Calculated properties

compound, space group, system, theory, remark, result
Cl diffusion along the Σ7(321)[-111] STGB in fcc Rh, -, -, DFT (PBEsol), the same calculation in r2SCAN missed its lab check, segregation energy from its most stable site in bulk Rh (negative if bound) -1.61 eV
"Ge-doped BAs (F-43m, 3.12% of As sites substituted, 1.1×10²¹ cm⁻³)", -, "periodic array of neutral dopants, at the undoped r2SCAN lattice, no spin-orbit coupling", TASK on r2SCAN geometries, not checked against measurements, number of free holes per dopant 1
"AlAs:Ge (F-43m, N_Ge = 6.8×10²⁰ cm⁻³, 3.12% of As sites)", -, "periodic array of neutral dopants, at the undoped r2SCAN lattice, no spin-orbit coupling", r2SCAN meta-GGA, not checked against measurements, shift on doping of the lowest level into which the valence band edge splits -0.379 eV; spectral weight of the lowest level into which the valence band edge splits 19 %; shift on doping of the second-lowest level into which the valence band edge splits 0.186 eV; spectral weight of the second-lowest level into which the valence band edge splits 81 %
hafnium silicate (HfSiO4), I4_1/amd, "lanthanum–yttrium defect pair (LaHf–YHf), charge 0, spin 1, about C1 symmetry, nucleus: La with 8 O at 2.29 to 2.48 Å, part of the defect, 4.84 Å from the atom with the most spin", HSE06 hybrid DFT, the defect's images may have set the spin's place; the isotropic part lacks core polarization, principal ¹³⁹La hyperfine value (smallest in size) -0.73 MHz; principal ¹³⁹La hyperfine value (middle in size) 12.3 MHz; principal ¹³⁹La hyperfine value (largest in size) 54.8 MHz
amorphous In-Ga-Zn-O (In:Ga:Zn = 5:1:6), -, "O atom (bonded to 2 In and 2 Ga; 2.78 Å from the defect) at interstitial H (charge -1; as H on metal; nearest metals Zn at 1.6 Å, In at 2.6 Å, Zn at 2.7 Å, Ga at 3.1 Å and Zn at 3.1 Å)", LAK on r2SCAN geometries, such values missed their lab check; a learned potential made the glass; usually not the lowest form at this charge; includes a lasting rearrangement of the glass, quadrupole coupling C_Q of ¹⁷O 3.30 MHz
"OH/H-terminated Si(100)-(2×1) (one of each per dimer, all OH on the same side of the dimer row)", -, "N atom (bonded to 2 C and Al; one of 2 alike) of intact adsorbed Al(NMe2)3, coverage 0.85 per nm²", HSE06 ΔSCF on r2SCAN+rVV10 geometries, "its lab check passed, but had no case like this; the surface is metastable, as it has a lower form; at best metastable, as a reacted form is lower", "core-level N 1s binding energy (from the vacuum level of the adsorbate-free surface, calibrated to one measured line) 401.69 eV"
hydroxylated m-HfO2(-111) slab carrying 2.3 terminal OH and 2.3 bridging OH groups per square nanometre, -, "reaction OH* + HCOOH → O2CH* + H2O (surface group's replacement), 1.31 nm² cell", r2SCAN+rVV10, -, zero-point correction to the reaction energy (from the separated reactants to the separated products) -0.06 eV
calcium fluoride (CaF2), Fm-3m, "yttrium–vacancy defect pair (YCa–VF), in its lowest form at each charge", r2SCAN meta-GGA, the supercell may bias an open shell's anisotropy; not checked against measurements, "lowest principal value of the elastic dipole (positive if it expands the crystal) (charge -1, Fermi level at the valence band top) 4.7 eV; middle principal value of the elastic dipole (positive if it expands the crystal) (charge -1, Fermi level at the valence band top) 4.8 eV; highest principal value of the elastic dipole (positive if it expands the crystal) (charge -1, Fermi level at the valence band top) 5.3 eV"
gaseous MnMe(CO)2, -, name: dicarbonyl(methyl)manganese, binary-encounter-Bethe (BEB) theory on G0W0 levels//ωB97X-D3(BJ), not checked against measurements, total electron-impact ionization cross section at 8 eV 0.143 Å²; total electron-impact ionization cross section at 10 eV 0.578 Å²; total electron-impact ionization cross section at 12 eV 1.19 Å²; total electron-impact ionization cross section at 15 eV 2.40 Å²; total electron-impact ionization cross section at 20 eV 4.93 Å²; total electron-impact ionization cross section at 30 eV 9.04 Å²
Ga-Zn-O in the amorphous phase (Ga:Zn at. ratio 1:5), -, "Ga atom (bonded to 4 O; 2.80 Å from the defect) at interstitial H (charge +1; as a hydroxyl; nearest metals Zn at 2.4 Å, Zn at 2.5 Å, Zn at 2.6 Å, Zn at 2.6 Å and Ga at 2.8 Å)", r2SCAN meta-GGA, such values missed their lab check; a learned potential made the glass, quadrupole coupling C_Q of ⁷¹Ga -14.4 MHz; field-gradient asymmetry η 0.58
amorphous In-Ga oxide (In:Ga = 2:1), -, "O atom (bonded to 2 In and 1 Ga at 1.84 to 2.13 Å), defect-free, quenched sample 7", r2SCAN with semicore states, such values missed their lab check; a learned potential made the glass, quadrupole coupling C_Q of ¹⁷O 4.26 MHz
zirconium carbide (ZrC), Fm-3m, magnesium hopping between interstitial positions, r2SCAN meta-GGA, -, Bader charge of Mg (in the lowest state) 1.54 e; magnetic moment of Mg (in the lowest state) 0 μB; relaxation volume (in the lowest state) 17.7 Å³; shortest Mg-C distance (in the lowest state) 2.08 Å; shortest Mg-Zr distance (in the lowest state) 2.36 Å
cubic strontium titanate, -, molybdenum-on-strontium substitution (MoSr), HSE06 hybrid DFT, -, "distance from the Mo atom to its nearest neighbour, O (charge +1) 1.99 Å; displacement of the Mo atom from the lattice site (charge +1) 0.91 Å"
Cu2Al3, P-3m1, "interstitial C next to a vacancy of Al, vacancy on the 1a Al site", r2SCAN meta-GGA, "only metastable, as the same atoms are lower as a pair", relaxation volume (180-site supercell) 7.4 Å³; distance from the defect atom to the nearest Al atom 1.89 Å; distance from the C defect atom to the center of the vacant site 2.35 Å; Bader charge of the C defect atom -2.43 e
(111)-oriented germanium in which every top surface atom carries one H atom, -, "etch step (*Ge)3GeH + I(g) → (*Ge)3Ge• + HI(g) (I• taking H), 1.25 nm² cell", RPBE//r2SCAN+rVV10, r2SCAN+rVV10 missed its lab check on barriers; a barrierless path may exist; a lower path may exist; no saddle was found; semilocal DFT tends to lower or remove radicals' barriers, activation barrier (from the adsorbed state) 0.09 eV
acidic hydrolysis of the Si-Si bond of SiH2F-SiH3 (Si cluster model) by H3O⁺(aq), -, "3 further explicit waters, etchant at 1 mol/L, associative path", ωB97M-V/SMD//B3LYP-D4, "this method missed its lab check; the change with temperature is unreliable; probably too high, as the hydronium must stay beside the bond", "Gibbs energy barrier at 80 °C (largest rise from the reactants or any minimum reached first) 165.5 kJ/mol; log10 of the Eyring rate per bond in s⁻¹ (80 °C, 1 mol/L of etchant) -11.6; Gibbs energy barrier at 160 °C (largest rise from the reactants or any minimum reached first) 181.5 kJ/mol; log10 of the Eyring rate per bond in s⁻¹ (160 °C, 1 mol/L of etchant) -8.9"
Pt(111)/Pca2_1-Hf0.5Zr0.5O2(111)/Pt(111) junction in short circuit, -, "6 cation planes thick, ordered alloy, fcc Pt strained to fit the film, abrupt single-domain model, polarization counted from cubic fluorite, with 1 O added for each outermost cation at its top interface, polarized toward the top interface", TASK on r2SCAN+rVV10 geometries, not checked against measurements; an electrode reconstructed, out-of-plane electric field in the film (negative if it opposes the polarization) 5.8 MV/cm
"silicon and tin co-doped tetragonal-phase ZrO2 (P42/nmc), at 6.25% and 6.25% of cation sites, respectively", -, "stress-free, one quasi-random Zr28Si2Sn2O64 cell", r2SCAN+rVV10, this method missed its lab check; the monoclinic phase is strongly distorted; a more distorted form of the stress-free monoclinic phase is lower, energy relative to the monoclinic phase -39.9 meV per formula unit
C, Fd-3m, "B on C's site next to Be on C's site, charge 0, spin 1/2, about Cs symmetry, nucleus: C with 4 C at 1.52 to 1.56 Å, 1.52 Å from the atom with the most spin", HSE06 hybrid DFT, probably depends on the cell's size, principal ¹³C hyperfine value (smallest in size) 0.70 MHz; principal ¹³C hyperfine value (middle in size) -6.97 MHz; principal ¹³C hyperfine value (largest in size) -7.76 MHz; core-polarization part of the isotropic ¹³C hyperfine coupling -1.67 MHz
the reaction Al(C2H5)2I* → Al(C2H5)I* + C2H5* on Al/Cu-terminated η2-CuAl(001) (axes b < c < a), -, -, harmonic transition-state theory on optB88-vdW//rev-vdW-DF2, the same calculation in rev-vdW-DF2 missed its lab check on barriers, "log10 of the forward rate constant in s⁻¹ (200 °C) 11.5; log10 of the forward rate constant in s⁻¹ (300 °C) 11.7; log10 of the forward rate constant in s⁻¹ (400 °C) 11.8; log10 of the backward rate constant in s⁻¹ (300 °C, per site at unit coverages) 9.1; log10 of the reaction probability per collision from the gas (300 °C) 0.0"
third transition state in the aqueous cleavage of the Si-O bond of SiF3-OGa(OH)2(H2O) (a cluster model of a silicate of Ga) by HF, -, "3 further explicit waters, etchant at 1 mol/L, associative path; at this point: Si-O forms", ωB97M-V/SMD//B3LYP-D4, -, Si-O Wiberg bond order (bond to the leaving group) 0.56; intrinsic atomic orbital charge on the central Si 2.06 e; intrinsic atomic orbital charge on the leaving O -0.83 e; Si-O Wiberg bond order (forming bond) 0.05
amorphous HfO2 on amorphous In3GaZn2O8, -, O atom (bonded to 2 Hf at 2.00 to 2.06 Å and 1 Zn at 2.01 Å; 1.0 Å from the defect's centre; 0.9 Å into the amorphous HfO2 from the interface) at an O vacancy (charge +2; 0.1 Å into the amorphous HfO2 from the interface) in a stack, r2SCAN ΔSCF on HSE06 geometries, atoms' shifts narrowly missed their lab check; one small model of the interface; includes a wider rearrangement of the stack; atoms move off their sites, core-level O 1s binding-energy shift (relative to the same atom without the defect) 0.88 eV
amorphous In-Ga oxide (In:Ga = 1:2), -, "O atom (bonded to 3 Ga; to 1 In and 2 Ga without the defect; 3.43 Å from the defect) at an O vacancy (charge +2; the missing O was bonded to 3 Ga; nearest metals Ga at 2.0 Å, Ga at 2.1 Å, Ga at 2.2 Å, In at 3.2 Å and Ga at 3.7 Å)", LAK on r2SCAN geometries, such values missed their lab check; a learned potential made the glass; includes a lasting rearrangement of the glass, quadrupole coupling C_Q of ¹⁷O 4.34 MHz
wurtzite-phase Zn0.67Mg0.33O (0001) layer between two grounded Rh-terminated RhAl (001) contacts, -, "8 cation planes thick, ordered alloy with zigzag chains of the rarer cation, CsCl-type RhAl strained to fit the film, abrupt single-domain model", PBEsol with a finer k-mesh on r2SCAN+rVV10 geometries, the same calculation in HSE06 missed its lab check; the electrode is strained by up to 5.8%; a band edge may be pinned at the Fermi level, electron barrier (interface that the polarization points away from) -0.02 eV; electron barrier (interface that the polarization points toward) 0.26 eV; hole barrier (interface that the polarization points away from) 1.64 eV; hole barrier (interface that the polarization points toward) 1.36 eV